compound	functional	remark	result
TiGe2 (010) [Fddd] covered by ErMg (100) [Pm-3m]	r2SCAN+rVV10	-	work per unit area to separate the interface into two free surfaces 2.83 J/m2; minimum atom–atom distance between film and substrate 2.75 Å; work function difference (ErMg minus TiGe2) -1.55 eV
CaAgP (10-10) [P-62m] covered by CaS (100) [Fm-3m]	r2SCAN+rVV10	-	work per unit area to separate the interface into two free surfaces 0.947 J/m2; minimum atom–atom distance between film and substrate 2.78 Å; interface dipole -1.08 eV
ZrGeTe4 (010) [Cmc21] covered by Cr (111) [Im-3m]	r2SCAN+rVV10	this method failed a lab check: work of separation	work per unit area to separate the interface into two free surfaces 2.20 J/m2
film of Ni (111) on LaScO3 (100) (orthorhombic perovskite structure)	r2SCAN+rVV10	this method failed a lab check: a work of adhesion's change between two substrates	reversible work per unit area to separate the interface into two free surfaces 1.54 J/m2; work of adhesion (lesser of the work of separation and twice the metal surface energy) 1.54 J/m2; angle of contact 112 degrees
film of Cr (110) on Ta-ended TaN (0001) (ε-TaN structure)	r2SCAN+rVV10	-	reversible work per unit area to separate the interface into two free surfaces 5.42 J/m2; work of adhesion (lesser of the work of separation and twice the metal surface energy) 5.42 J/m2; angle of contact 43.1 degrees; separation between the metal and substrate slabs 2.20 Å
P42/mnm SnO2(100) on F-43m AlAs(110)	r2SCAN+rVV10	-	work per unit area to separate the interface into two free surfaces 1.51 J/m2; minimum atom–atom distance between film and substrate 1.76 Å; interface dipole 0.455 eV
WSe2 (0001) [P63/mmc] covered by Al5C3N (0001) [P63/mmc], lattice match 2	r2SCAN+rVV10	-	work per unit area to separate the interface into two free surfaces 0.395 J/m2; minimum atom–atom distance between film and substrate 3.23 Å; interface dipole -0.0650 eV
HfO2 (101) [P42/nmc] covered by Sb2Te3 (0001) [R-3m]	r2SCAN+rVV10	-	work per unit area to separate the interface into two free surfaces 0.331 J/m2; minimum atom–atom distance between film and substrate 3.21 Å; interface dipole -0.200 eV
P-3m1 La2O3(01-11) on I4/mmm Ba4As2O(001)	r2SCAN+rVV10	-	work per unit area to separate the interface into two free surfaces 0.557 J/m2; minimum atom–atom distance between film and substrate 2.66 Å; interface dipole -0.0545 eV
PtGe (001) [Pnma] covered by AuZn (111) [Pm-3m]	r2SCAN+rVV10	-	work per unit area to separate the interface into two free surfaces 2.30 J/m2; minimum atom–atom distance between film and substrate 2.48 Å; work function difference (AuZn minus PtGe) -0.227 eV
Nb3Se4 (10-10) [P63/m] covered by FeCo (110) [Pm-3m]	r2SCAN+rVV10	-	work per unit area to separate the interface into two free surfaces 1.90 J/m2; minimum atom–atom distance between film and substrate 2.46 Å; work function difference (FeCo minus Nb3Se4) 1.34 eV
Pmn21 AgCd2GaS4(100) on F-43m ScPdSb(110)	r2SCAN+rVV10	-	work per unit area to separate the interface into two free surfaces 1.30 J/m2; minimum atom–atom distance between film and substrate 2.48 Å; interface dipole 0.753 eV
AlInN2 (010) [Pmc21] [wurtzite (10-10)] covered by YPt2 (100) [Fd-3m]	r2SCAN+rVV10	this method failed a lab check: work of separation	work per unit area to separate the interface into two free surfaces 3.14 J/m2
Ag2ZnSiO4 (010) [Pc] covered by SrO (100) [Fm-3m]	r2SCAN+rVV10	-	work per unit area to separate the interface into two free surfaces 1.08 J/m2; minimum atom–atom distance between film and substrate 1.98 Å; interface dipole -2.32 eV
AlSb (100) [F-43m] covered by AuBr (001) [P42/ncm], lattice match 2	r2SCAN+rVV10	-	work per unit area to separate the interface into two free surfaces 0.846 J/m2; minimum atom–atom distance between film and substrate 2.35 Å; interface dipole -0.117 eV
Ni3S2 (21-31) [R32] covered by Pd4S (100) [P-421c]	r2SCAN+rVV10	-	work per unit area to separate the interface into two free surfaces 1.94 J/m2; minimum atom–atom distance between film and substrate 2.25 Å; work function difference (Pd4S minus Ni3S2) -0.560 eV
NiSb (10-10) [P63/mmc] covered by TaIr3 (100) [Pm-3m]	r2SCAN+rVV10	-	work per unit area to separate the interface into two free surfaces 3.11 J/m2; minimum atom–atom distance between film and substrate 2.45 Å; work function difference (TaIr3 minus NiSb) 0.383 eV
Fm-3m BaTe(100) on P4/nmm BaHCl(001)	r2SCAN+rVV10	-	work per unit area to separate the interface into two free surfaces 0.278 J/m2; minimum atom–atom distance between film and substrate 3.35 Å; interface dipole -0.00163 eV
Cu (111) [Fm-3m] covered by ZrB2 (10-11) [P6/mmm]	r2SCAN+rVV10	-	work per unit area to separate the interface into two free surfaces 3.36 J/m2; minimum atom–atom distance between film and substrate 2.11 Å; work function difference (ZrB2 minus Cu) -0.787 eV
P3121 GaPO4(0001) on R-3m Sr3P2O8(0001)	r2SCAN+rVV10	-	work per unit area to separate the interface into two free surfaces 1.33 J/m2; minimum atom–atom distance between film and substrate 1.88 Å; interface dipole 3.62 eV
TiO2 (100) [P42/mnm] covered by LaOS (201) [Cmce]	r2SCAN+rVV10	-	work per unit area to separate the interface into two free surfaces 0.994 J/m2; minimum atom–atom distance between film and substrate 1.73 Å; interface dipole -1.64 eV
HfB12 (100) [Fm-3m] covered by ZrMo2 (100) [Fd-3m]	r2SCAN+rVV10	-	work per unit area to separate the interface into two free surfaces 6.00 J/m2; minimum atom–atom distance between film and substrate 2.26 Å; work function difference (ZrMo2 minus HfB12) -1.09 eV
AlP (110) [F-43m] covered by AlSb (110) [F-43m]	r2SCAN+rVV10	-	work per unit area to separate the interface into two free surfaces 0.874 J/m2; minimum atom–atom distance between film and substrate 2.41 Å; interface dipole 0.0440 eV
W (110) [Pm-3n] covered by V3B2 (110) [P4/mbm]	r2SCAN+rVV10	-	work per unit area to separate the interface into two free surfaces 5.75 J/m2; minimum atom–atom distance between film and substrate 2.19 Å; work function difference (V3B2 minus W) 0.572 eV
GaAs (111)A [F-43m] covered by PbTe (111) [Fm-3m], lattice match 3	r2SCAN+rVV10	-	work per unit area to separate the interface into two free surfaces 0.649 J/m2; minimum atom–atom distance between film and substrate 2.71 Å; interface dipole -0.364 eV
Sr2Ta2O7 (010) [Cmcm] covered by CaSnO3 (10-14) [R-3]	r2SCAN+rVV10	-	work per unit area to separate the interface into two free surfaces 1.15 J/m2; minimum atom–atom distance between film and substrate 2.26 Å; interface dipole 1.37 eV
GaPO4 (0001) [P3121] covered by La (0001) [P63/mmc]	r2SCAN+rVV10	this method failed a lab check: work of separation	work per unit area to separate the interface into two free surfaces 4.02 J/m2
Pd2Si (0001) [P-62m] covered by Sn (100) [I41/amd]	r2SCAN+rVV10	-	work per unit area to separate the interface into two free surfaces 1.98 J/m2; minimum atom–atom distance between film and substrate 2.72 Å; work function difference (Sn minus Pd2Si) -0.553 eV
Sr2ZnN2 (001) [I4/mmm] covered by Pd (100) [Fm-3m], lattice match 2	r2SCAN+rVV10	this method failed a lab check: work of separation	work per unit area to separate the interface into two free surfaces 1.57 J/m2
Bi2Te2S (0001) [R-3m] covered by WSe2 (0001) [P63/mmc]	r2SCAN+rVV10	-	work per unit area to separate the interface into two free surfaces 0.274 J/m2; minimum atom–atom distance between film and substrate 3.67 Å; interface dipole 0.00695 eV
SiSe2 (010) [Ibam] covered by Ti5Al2C3 (0001) [R-3m]	r2SCAN+rVV10	this method failed a lab check: work of separation	work per unit area to separate the interface into two free surfaces 2.75 J/m2
Pnma PtSi(011) on P63/mmc Ru(0001), fit 3	r2SCAN+rVV10	-	work per unit area to separate the interface into two free surfaces 3.58 J/m2; minimum atom–atom distance between film and substrate 2.26 Å; work function difference (PtSi minus Ru) -0.0247 eV